DFT results

Indium replacing gallium adjacent to beryllium replacing gallium (In(Ga)–Be(Ga)) in wurtzite gallium mononitride (charge -1, atom: N with 1 Be at 1.78 Å, 2 Ga at 1.92 to 1.93 Å and 1 In at 2.09 Å, 1.8 Å from the defect) was studied in HSE06 ΔSCF on r2SCAN geometries (remark: such values missed their lab check), where its core-level N 1s binding-energy shift (relative to the perfect crystal) equals -0.98 eV.

An N atom (in a molecule with no bond to the surface; bonded to 2 C and Si; accepting an H bond from N) of intact adsorbed SiMe3(NMe2) on amorphous Si₃N₄ with NH₂ and NH surface densities of 4.3 and 4.3 nm⁻², respectively (coverage 0.86 per nm²) was studied in r2SCAN ΔSCF on r2SCAN+rVV10 geometries (remark: not checked against measurements; one small patch, and a learned potential made the glass; the surface is metastable, as it has a lower form), where its core-level N 1s binding-energy shift (relative to N bonded to 2 C and Si in gaseous SiMe3(NMe2)) equals -0.56 eV, its initial-state part of the N 1s shift (relative to N bonded to 2 C and Si in gaseous SiMe3(NMe2)) equals 0.44 eV and its final-state (screening) part of the N 1s shift (relative to N bonded to 2 C and Si in gaseous SiMe3(NMe2)) equals -1.00 eV.

Within PBEsol ΔSCF on HSE06 geometries, an N atom (bonded to 3 Si at 1.72 to 1.79 Å; 4.8 Å from the defect's centre; 5.3 Å into the amorphous Si3N4 from the interface at the N face (000-1) of GaN) at an N vacancy (charge +1; 5.1 Å into the amorphous Si3N4 from the interface at the Ga face (0001) of GaN) in a stack of Si₃N₄/GaN (polar faces) (remark: atoms' shifts narrowly missed their lab check; one small model of the interface; includes a wider rearrangement of the stack; atoms move off their sites; a lower structure may be missing; includes this model's interface dipole) is found to have a core-level N 1s binding-energy shift (relative to the mean line inside the GaN without the defect) of 0.17 eV, an initial-state part of the N 1s shift (relative to the mean line inside the GaN without the defect) of -0.60 eV and a final-state (screening) part of the N 1s shift (relative to the mean line inside the GaN without the defect) of 0.77 eV.

An N atom (bonded to 2 H and N; donating an H bond to O) of intact adsorbed N2H4 on (-111)-oriented monoclinic ZrO₂ after surface hydroxylation (4.5 × 10¹⁴ OH/cm² in bridging sites) (coverage 0.75 per nm²) was studied in r2SCAN ΔSCF on r2SCAN+rVV10 geometries (remark: not checked against measurements), where its core-level N 1s binding-energy shift (relative to N bonded to 2 H and N in gaseous N2H4) equals -0.99 eV, its initial-state part of the N 1s shift (relative to N bonded to 2 H and N in gaseous N2H4) equals 0.65 eV and its final-state (screening) part of the N 1s shift (relative to N bonded to 2 H and N in gaseous N2H4) equals -1.64 eV.

Within HSE06 ΔSCF on r2SCAN+rVV10 geometries, an N atom (in a molecule with no bond to the surface; bonded to H, C and Si; donating an H bond to O) of intact adsorbed SiH2(NHtBu)2 on hydroxylated α-Al2O3(0001), with 15.3 bridging OH per nm² (coverage 0.73 per nm²) (remark: not checked against measurements) is found to have a core-level N 1s binding-energy shift (relative to N bonded to H, C and Si in gaseous SiH2(NHtBu)2) of -1.09 eV.

Within r2SCAN ΔSCF on r2SCAN+rVV10 geometries, an N atom (in C4H12NSi; bonded to 2 C and Si, and to Hf of the surface) of the adsorbed product of the step O-H* + SiH2(NEt2)2 → O-SiH2(NEt2)* + HNEt2 on hydroxylated m-HfO₂(-111) with 2.3 terminal OH, 2.3 bridging OH and 2.3 H₂O per nm² (coverage 0.76 per nm²) (remark: not checked against measurements; the product may have lower forms) is found to have a core-level N 1s binding-energy shift (relative to N bonded to 2 C and Si in gaseous SiH2(NEt2)2) of -0.02 eV, an initial-state part of the N 1s shift (relative to N bonded to 2 C and Si in gaseous SiH2(NEt2)2) of 1.18 eV and a final-state (screening) part of the N 1s shift (relative to N bonded to 2 C and Si in gaseous SiH2(NEt2)2) of -1.20 eV.

Within r2SCAN ΔSCF on r2SCAN+rVV10 geometries, an N atom (in C2H6N; bonded to 2 C, and to Ge of the surface) of reacted Sn(NMe2)4 (split into C6H18N3Sn (on Ge) and C2H6N (on Ge)) on bare Ge(100), with buckled dimers (p(2×2)) (coverage 0.78 per nm²) (remark: not checked against measurements; other products may be lower) is found to have a core-level N 1s binding-energy shift (relative to N bonded to 2 C and Sn in gaseous Sn(NMe2)4) of -0.73 eV, an initial-state part of the N 1s shift (relative to N bonded to 2 C and Sn in gaseous Sn(NMe2)4) of 1.00 eV and a final-state (screening) part of the N 1s shift (relative to N bonded to 2 C and Sn in gaseous Sn(NMe2)4) of -1.73 eV.

Within PBEsol ΔSCF on r2SCAN geometries, an aluminum vacancy defect adjacent to scandium replacing aluminum (Vac(Al)–Sc(Al)) in w-aluminium nitride (charge -3, atom: N with 3 Al at 1.78 to 2.32 Å and 1 Sc at 1.94 Å, 1.9 Å from the defect) (remark: such values missed their lab check) is found to have a core-level N 1s binding-energy shift (relative to the perfect crystal) of -2.75 eV.

An N atom (in C10H24N3W; bonded to 2 C and W, and to Ti of the surface) of the adsorbed product of the step W(NtBu)2(NMe2)2 → W(NtBu)2(NMe2)* + NMe2* on bare (100) face of TiN (coverage 0.86 per nm²) was studied in PBEsol ΔSCF on r2SCAN+rVV10 geometries (remark: not checked against measurements; the product may have lower forms), where its core-level N 1s binding-energy shift (relative to N bonded to 2 C and W in gaseous W(NtBu)2(NMe2)2, after adding the adsorbate-free surface's work function) equals -1.26 eV.

Within PBEsol ΔSCF on HSE06 geometries, an N atom (bonded to 1 H at 1.03 Å and 3 Si at 1.87 to 1.96 Å; bonded to the added H; 0.9 Å into the 4H-SiC from the interface at the C face (000-1) of 4H-SiC) at interstitial H (charge +1; 0.1 Å into the amorphous SiO2 from the interface at the C face (000-1) of 4H-SiC) in a stack of nitrided SiO₂/4H-SiC (polar faces) (remark: atoms' shifts narrowly missed their lab check; one small model of the interface) is found to have a core-level N 1s binding-energy shift (relative to the same atom without the defect) of 2.45 eV, an initial-state part of the N 1s shift (relative to the same atom without the defect) of 2.29 eV and a final-state (screening) part of the N 1s shift (relative to the same atom without the defect) of 0.16 eV.

An N atom (bonded to 3 C; one of 2 alike) of intact adsorbed 1,3-dimethylimidazol-2-ylidene on amorphous SiO₂ bearing 4.1 fluorine atoms per square nanometer (coverage 0.69 per nm²) was studied in r2SCAN ΔSCF on r2SCAN+rVV10 geometries (remark: not checked against measurements; one small patch, and a learned potential made the glass; the surface is metastable, as it has a lower form), where its core-level N 1s binding-energy shift (relative to N bonded to 3 C in gaseous IMe) equals 1.48 eV, its initial-state part of the N 1s shift (relative to N bonded to 3 C in gaseous IMe) equals 2.32 eV and its final-state (screening) part of the N 1s shift (relative to N bonded to 3 C in gaseous IMe) equals -0.84 eV.

An N atom (bonded to N, and to 2 Ta of the surface) of intact adsorbed N2 on distorted cubic TaN(100) without adsorbates (coverage 0.65 per nm²) was studied in PBEsol ΔSCF on r2SCAN+rVV10 geometries (remark: not checked against measurements; the thin slab distorts; the surface is metastable, as it has a lower form; the slab is probably too thin, so it may be 0.4 eV off), where its core-level N 1s binding-energy shift (relative to N bonded to N in gaseous N2, after adding the adsorbate-free surface's work function) equals -7.46 eV.

Within r2SCAN ΔSCF, an N atom (bonded to 4 Ti at 2.05 to 2.10 Å and 1 La at 2.52 Å; bonded to the added La; in the electrode's outer plane) at La on Ti's site (1.0 Å outside the electrode's outer plane) in a stack of TiN(001)/m-HfO₂(010)/TiN(001) stack (remark: atoms' shifts narrowly missed their lab check; one small model of the interface; the stack has a lower, rebuilt form; includes a wider rearrangement of the stack) is found to have a core-level N 1s binding-energy shift (relative to the same atom without the defect) of -0.43 eV.

Within RPBE ΔSCF on r2SCAN+rVV10 geometries, an N atom (bonded to 2 C and Zr; N-C 1.44 to 1.45 Å, N-Zr 2.05 Å) of intact adsorbed Zr(NMe2)4 on bare Cu(111) surface (coverage 0.67 per nm²) (remark: not checked against measurements) is found to have a core-level N 1s binding-energy shift (relative to N bonded to 2 C and Zr in gaseous Zr(NMe2)4, after adding the adsorbate-free surface's work function) of -0.22 eV.

Within r2SCAN ΔSCF on HSE06 geometries, an N atom (bonded to 1 Ge at 1.90 Å and 3 Ga at 1.98 to 2.00 Å; bonded to the added Ge; 1.5 Å into the GaN from the interface at the Ga face (0001) of GaN) at a Ga dangling bond (backed by three N) with Ge in place of the Ga (charge +1; spin moment 1 μB; 0.9 Å into the GaN from the interface at the Ga face (0001) of GaN) in a stack of Al₂SiO₅/GaN(0001) (remark: atoms' shifts narrowly missed their lab check; one small model of the interface; the mean of any spin-split line) is found to have a core-level N 1s binding-energy shift (relative to the same atom without the defect) of 0.91 eV.

An N atom (bonded to 3 Si at 1.73 to 1.74 Å; 2.8 Å from the defect's centre; 3.7 Å into the amorphous Si3N4 from the other interface) at an N vacancy (charge 0; spin moment 1 μB; 4.3 Å into the amorphous Si3N4 from the interface) in a stack of Si₃N₄/Si(001) interface was studied in r2SCAN ΔSCF on HSE06 geometries (remark: atoms' shifts narrowly missed their lab check; one small model of the interface; the mean of any spin-split line), where its core-level N 1s binding-energy shift (relative to the same atom without the defect) equals 0.01 eV.

Within HSE06 ΔSCF on r2SCAN+rVV10 geometries, an N atom (in C8H24N4Ta; bonded to 2 C and Ta; N-C 1.44 to 1.46 Å, N-Ta 2.10 Å; one of 2 alike) of the adsorbed product of the step O-H* + Ta(NMe2)5 → O-Ta(NMe2)4* + HNMe2 on hydroxylated wz-ZnO(0001) (5.6 μ-OH nm⁻²) (coverage 0.92 per nm²) (remark: not checked against measurements; the slab has an unscreened polarization field; the product may have lower forms) is found to have a core-level N 1s binding-energy shift (relative to N bonded to 2 C and Ta in gaseous Ta(NMe2)5, a mean over 5 such atoms) of -2.69 eV.

Within PBEsol ΔSCF on HSE06 geometries, an N atom (bonded to 4 Ga at 1.91 to 1.97 Å; 2.4 Å from the defect's centre; 4.3 Å into the GaN from the interface at the Ga face (0001) of GaN) at interstitial H (charge -1; 2.9 Å into the GaN from the interface at the Ga face (0001) of GaN) in a stack of Al₀.₂₅Ga₀.₇₅N grown pseudomorphically on GaN(0001) (remark: atoms' shifts narrowly missed their lab check; one small model of the interface; the alloy is an ordered stand-in) is found to have a core-level N 1s binding-energy shift (relative to the same atom without the defect) of -0.74 eV, an initial-state part of the N 1s shift (relative to the same atom without the defect) of -0.72 eV and a final-state (screening) part of the N 1s shift (relative to the same atom without the defect) of -0.02 eV.

An N atom (in C2H6N; bonded to 2 C, and to Ti of the surface; one of 2 alike) of the adsorbed product of the step Hf(NMe2)3* → Hf(NMe2)2* + NMe2* (earlier: Hf(NMe2)4 dissociates at its bond to NMe2) on clean anatase TiO₂(101) surface (coverage 0.86 per nm²) was studied in r2SCAN ΔSCF on r2SCAN+rVV10 geometries (remark: not checked against measurements; the product may have lower forms), where its core-level N 1s binding-energy shift (relative to N bonded to 2 C and Hf in gaseous Hf(NMe2)4) equals 0.28 eV, its initial-state part of the N 1s shift (relative to N bonded to 2 C and Hf in gaseous Hf(NMe2)4) equals 1.61 eV and its final-state (screening) part of the N 1s shift (relative to N bonded to 2 C and Hf in gaseous Hf(NMe2)4) equals -1.33 eV.

An N atom (bonded to 4 Si at 1.75 to 1.99 Å; 2.8 Å from the defect's centre; 4.2 Å into the amorphous Si3N4 from the interface at the N face (000-1) of Al0.25Ga0.75N) at interstitial H (charge +1; 4.7 Å into the amorphous Si3N4 from the interface at the N face (000-1) of Al0.25Ga0.75N) in a stack of Si₃N₄/Al₀.₂₅Ga₀.₇₅N (polar faces) was studied in r2SCAN ΔSCF on HSE06 geometries (remark: atoms' shifts narrowly missed their lab check; one small model of the interface), where its core-level N 1s binding-energy shift (relative to the same atom without the defect) equals 2.10 eV.

An N atom (in C6H18N3Ti; bonded to 2 C and Ti) of the adsorbed product of the step Ti(NMe2)4 → Ti(NMe2)3* + NMe2* on bare Ta(110) surface (coverage 0.81 per nm²) was studied in RPBE ΔSCF on r2SCAN+rVV10 geometries (remark: not checked against measurements; the product may have lower forms), where its core-level N 1s binding-energy shift (relative to N bonded to 2 C and Ti in gaseous Ti(NMe2)4, after adding the adsorbate-free surface's work function) equals -0.08 eV.

Within PBEsol ΔSCF on HSE06 geometries, an N atom (bonded to 3 Si at 1.70 to 1.71 Å; 3.3 Å from the defect's centre; 5.6 Å into the amorphous Si3N4 from the other interface) at a Si dangling bond (backed by three N) (charge -1; 6.9 Å into the amorphous Si3N4 from the interface) in a stack of SiO₂ on the Si₃N₄ substrate (remark: atoms' shifts narrowly missed their lab check; one small model of the interface) is found to have a core-level N 1s binding-energy shift (relative to the same atom without the defect) of -0.59 eV, an initial-state part of the N 1s shift (relative to the same atom without the defect) of -0.60 eV and a final-state (screening) part of the N 1s shift (relative to the same atom without the defect) of 0.01 eV.